Computed values

According to DFT-HSE06, the Zn_Al-C_O associate in corundum (Al2O3) (in its lowest form at each charge) (remark: the supercell may bias an open shell's anisotropy; its two charges lie on unlike sites or axes; not checked against measurements) has a (+1/-1) charge transition level above the VBM at -1.5% hydrostatic volume change of 3.414 eV, a (+1/-1) charge transition level above the VBM at +1.5% hydrostatic volume change of 3.372 eV, a Fermi level above EV at which the stable charge state changes between +1 and -1, with -2% biaxial strain in the (001) plane of 3.273 eV, a Fermi level above EV at which the stable charge state changes between +1 and -1, with +2% biaxial strain in the (001) plane of 3.293 eV, a Fermi level above EV at which the stable charge state changes between +1 and -1, for the lowest-energy defect orientation at -1% strain under uniaxial stress along [100] of 3.394 eV and a Fermi level above EV at which the stable charge state changes between +1 and -1, for the lowest-energy defect orientation at +1% strain under uniaxial stress along [100] of 3.410 eV.
According to DFT-HSE06, the W_Hf-Si_Hf associate in monoclinic HfO2 (in its lowest form at each charge) (remark: the supercell may bias an open shell's anisotropy; not checked against measurements) has a (+2/+1) charge transition level above the VBM at -1.5% hydrostatic volume change of 3.195 eV, a (+2/+1) charge transition level above the VBM at +1.5% hydrostatic volume change of 3.153 eV, a Fermi level above EV at which the stable charge state changes between +2 and +1, with -2% biaxial strain in the (001) plane of 3.299 eV, a Fermi level above EV at which the stable charge state changes between +2 and +1, with +2% biaxial strain in the (001) plane of 3.136 eV, a Fermi level above EV at which the stable charge state changes between +2 and +1, at -1% strain under uniaxial stress along [100] of 3.219 eV and a Fermi level above EV at which the stable charge state changes between +2 and +1, at +1% strain under uniaxial stress along [100] of 3.108 eV.
According to DFT-HSE06, the Cr_i-In_Si associate in c-Si (in its lowest form at each charge) has a (+1/0) charge transition level above the VBM at -1.5% hydrostatic volume change of 0.349 eV, a (+1/0) charge transition level above the VBM at +1.5% hydrostatic volume change of 0.342 eV, a charge transition level ε(+1/0) relative to the VBM at -2% biaxial strain in the (001) plane, most favorable defect orientation of 0.346 eV, a charge transition level ε(+1/0) relative to the VBM at +2% biaxial strain in the (001) plane, most favorable defect orientation of 0.242 eV, a Fermi level above EV at which the stable charge state changes between +1 and 0, for the lowest-energy defect orientation at -1% strain under uniaxial stress along [110] of 0.314 eV and a Fermi level above EV at which the stable charge state changes between +1 and 0, for the lowest-energy defect orientation at +1% strain under uniaxial stress along [110] of 0.324 eV.
At the DFT-HSE06 level, the v_In-Si_In associate in zinc blende InP in #216 (in its lowest form at each charge) shows a (-1/-2) charge transition level above the VBM at -1.5% hydrostatic volume change of 0.688 eV, a (-1/-2) charge transition level above the VBM at +1.5% hydrostatic volume change of 0.749 eV, a charge transition level ε(-1/-2) relative to the VBM at -2% biaxial strain in the (001) plane, most favorable defect orientation of 0.636 eV, a charge transition level ε(-1/-2) relative to the VBM at +2% biaxial strain in the (001) plane, most favorable defect orientation of 0.630 eV, a Fermi level above EV at which the stable charge state changes between -1 and -2, for the lowest-energy defect orientation at -1% strain under uniaxial stress along [110] of 0.677 eV and a Fermi level above EV at which the stable charge state changes between -1 and -2, for the lowest-energy defect orientation at +1% strain under uniaxial stress along [110] of 0.704 eV.